Simulation summary

With PBEsol, we obtain for Mg2ScZrAu2Ag2 [P-4m2] a D(E) averaged from about 0.4 eV below to about 0.4 eV above EF of 0.546 states/eV per atom.
Calculations on a Si_Ga center (9-fold site) in Nb5Ga4 [P63/mcm, hexagonal] (1 in 16) with HSE06 yield a D(E) averaged from about 0.4 eV below to about 0.4 eV above EF of 0.333 states/eV per atom.
Calculations on a P_Pd (q = 0) center in BaPdCu5P2 [P4/mmm, tetragonal] (36-atom cell) with TM yield a D(E) averaged from about 0.4 eV below to about 0.4 eV above EF of 0.396 states/eV per atom.
With r2SCAN+SOC, we obtain for Sc2TeS [P63/mmc, hexagonal] a D(E) averaged from about 0.4 eV below to about 0.4 eV above EF of 0.403 states/eV per atom.
Calculations on a Ta_Nb (q = 0) center in TaNbSi3C5 [P3m1, trigonal] (40-atom cell) with PBEsol yield a D(E) averaged from about 0.4 eV below to about 0.4 eV above EF of 0.333 states/eV per atom.
Calculations on a Vac_Pt (q = 0) center (5-fold site) in La2Pt3SnSi4 [P-4m2, tetragonal] (30-atom cell) with PBEsol yield a D(E) averaged from about 0.4 eV below to about 0.4 eV above EF of 0.339 states/eV per atom.
Calculations on B27-titanium monoboride with HSE06 yield a D(E) averaged from about 0.4 eV below to about 0.4 eV above EF of 0.355 states/eV per atom.
Calculations on a neutral Ca vacancy in CaRhAsF [P4/nmm] (32-atom cell) with r2SCAN yield a D(E) averaged from about 0.4 eV below to about 0.4 eV above EF of 0.334 states/eV per atom.
Calculations on a Se_Te center in SnSTe [I41md, tetragonal] (1 in 8) with r2SCAN yield a D(E) averaged from about 0.4 eV below to about 0.4 eV above EF of 0.275 states/eV per atom.
With PBEsol, we obtain for a Cs_Ba center in barium disilicide (BaSi2) [P6/mmm, hexagonal] (4.17% Cs) a D(E) averaged from about 0.4 eV below to about 0.4 eV above EF of 0.515 states/eV per atom.
With HISS, we obtain for Sr3NiAl3Ge2 [P-62m, hexagonal] a D(E) averaged from about 0.4 eV below to about 0.4 eV above EF of 0.348 states/eV per atom, a shear modulus (VRH average) of 40.39 GPa, an E_Hill of 98.56 GPa, a stiffness matrix element C11 of 93.13 GPa, a stiffness matrix element C12 of 33.40 GPa and a stiffness matrix element C13 of 39.63 GPa.
Calculations on a Ge_Al center in Ni2CuAl [I4/mmm, tetragonal] (1 in 8) with N12 yield a D(E) averaged from about 0.4 eV below to about 0.4 eV above EF of 0.376 states/eV per atom.
With r2SCAN+SOC, we obtain for a Sn_Al center in Ti3AlC [R-3m, rhombohedral] (1 in 7) a D(E) averaged from about 0.4 eV below to about 0.4 eV above EF of 0.693 states/eV per atom.
With SG4, we obtain for Hf3TiN4 [P4/mmm, tetragonal] a D(E) averaged from about 0.4 eV below to about 0.4 eV above EF of 0.360 states/eV per atom.
Calculations on a neutral K vacancy in KCd4As3 [R-3m] (32-atom cell) with OFR2 yield a D(E) averaged from about 0.4 eV below to about 0.4 eV above EF of 0.241 states/eV per atom.
With HSE06, we obtain for Ir substituting for W in HfWSi [Pnma] (1 in 8) a D(E) averaged from about 0.4 eV below to about 0.4 eV above EF of 0.356 states/eV per atom.